First-principles data

formula, symmetry, system, theory, remark, result
CsCl-type RuAl Σ3 (111)[1-10] symmetric tilt boundary with Al replacing Ru, -, 6.49 solute atoms per nm², PBEsol + Landauer transport, the same calculation in r2SCAN missed its lab check on pure metals' clean boundaries; may not be converged, added area-specific resistance vs. the undoped boundary 1.02 fΩ m²; resistance–area product (RA) 2.52 fΩ m²; average reflection probability R 77.7 %; Landauer conductance per unit area 0.3086 ×10¹⁵ S/m²
N dangling bond (backed by two Si) near the interface of nitrided SiO2 on Si0.75Ge0.25(110) strained to Si, -, 0.2 Å into the Si0.75Ge0.25 from interface 2, HSE06 hybrid DFT, one site in one model; the defect moves or rebonds away from this site; this method failed its lab check on Si and SiC, energy of the +1/0 transition level relative to the valence-band edge of Si0.75Ge0.25 0.35 eV
Re3B, Cmcm, "r2SCAN structure, axes a < c < b", LAK + Boltzmann transport with a constant mean free path, the same calculation in r2SCAN missed its lab check; so anisotropic that a polycrystal's value can lie far from the mean, "ordinary RH (B ∥ a, B → 0, 295 K) -2.40 ×10⁻¹⁰ m³/C; ordinary low-field Hall coefficient RH for B ∥ b at 295 K (negative for electrons) 0.065 ×10⁻¹⁰ m³/C; RH (ordinary, B → 0, B ∥ c, T = 295 K, negative if electron-like) -1.34 ×10⁻¹⁰ m³/C; low-field ordinary Hall constant at 295 K, averaged over field directions (positive if hole-like) -1.23 ×10⁻¹⁰ m³/C"
BN, F-43m, "slip by 1/2[1-10] on (111), in the shuffle set, under 3% compressive strain along the plane's normal, counting the work against that constant stress", LDA on r2SCAN geometries, not checked against measurements, unstable stacking fault energy γ_usf with in-plane relaxation also allowed 7395 mJ/m²
single gas-phase pair of neutral Mg and Ba atoms, -, "lowest electronic state found, positive if the Ba end is positive", scalar-relativistic r2SCAN, -, dipole moment μ at an interatomic distance of 1.8 Å 5.82 D; dipole moment μ at an interatomic distance of 2 Å 6.17 D; dipole moment μ at an interatomic distance of 2.2 Å 6.41 D; dipole moment μ at an interatomic distance of 2.4 Å 6.63 D; dipole moment μ at an interatomic distance of 2.6 Å 6.88 D; dipole moment μ at an interatomic distance of 2.8 Å 7.12 D
amorphous HfO2 with 6.7 OH per 100 Å² of surface, -, "reaction O-H* + Ru(tmm)(CO)3 → O-Ru(CO)3(tmm·H)* (Ru(tmm)(CO)3 = tricarbonyl(trimethylenemethane)ruthenium) at a full inhibitor layer of (dimethylamino)trimethylsilane (bound by SiMe3(NMe2) + H* → SiC3H9* + C2H7N; 2.5 per nm²), 1.19 nm² cell", rev-vdW-DF2//r2SCAN+rVV10, not checked against measurements; one patch of a glass that a learned potential made, E(adsorbed products) − E(separated reactants) 0.80 eV
HfSiO4 in the amorphous state, -, "reaction Si-O + H2O → Si-OH + H-O of one molecule with one Si-O bond, at one 1.65 Å bond picked for a low transition state, with the attacked Si bonded to 4 O, and the leaving O to 1 Si and 2 Hf at angles of 102° and 127° to the bond", PBE0-D3(BJ) on r2SCAN+rVV10 geometries, not checked against measurements; a learned potential made the glass; other bonds change too; the search is unsure in glasses with a metal, energy of the molecular precursor state relative to the gas-phase molecule plus the empty glass -0.53 eV
substitutional As atom in the top layer of Pt(111), -, -, r2SCAN+rVV10 on rescaled rev-vdW-DF2 geometries, the same calculation in rev-vdW-DF2 missed its lab check on pure metals, "energy change on replacing one platinum atom with arsenic drawn from gaseous AsH3 less 3/2 H2, the removed atom going to solid platinum -1.52 eV; energy of segregation from the corresponding site 4.6 Å deep to this site (negative if favorable) -0.89 eV"
one Hf atom on free-standing graphene with a four-atom hole (one C and its three neighbours), -, -, r2SCAN+rVV10, this method missed its lab check, "adsorption energy at the most stable site, relative to the isolated atom (positive = bound) 7.25 eV; transition-state energy for penetration relative to the free atom -7.11 eV; most favorable site energy measured from bulk hafnium -0.56 eV; energy of the penetration transition state referenced to bulk Hf -0.42 eV; energy relative to an adatom on the pristine sheet at its deepest site -5.61 eV; energy relative to an adatom on the pristine sheet at the transition state for passing through -5.47 eV"
I-loss channel forming Rh(CO)3⁻ in DEA to gaseous RhI(CO)3, -, -, r2SCAN-D4//ωB97X-D3(BJ), not checked against measurements, 0 K thermochemical threshold energy 0.18 eV
CdZrO3 perovskite, -, "stress-free, space group R3c", r2SCAN+rVV10, not checked against measurements, average distance from Cd to its bonded neighbors 2.306 Å; shortest Cd–X bond (X = any bonded atom) 2.220 Å; effective coordination number of Cd 5.2; maximum cadmium offset with respect to its site in the ideal structure 0.53 Å; average distance from Zr to its bonded neighbors 2.101 Å; shortest Zr–X bond (X = any bonded atom) 2.056 Å
FeSi-type RuSi, P213, Ge on Si's site, DD-RSH-CAM, this method missed its lab check, only stable charge state q 0.00 e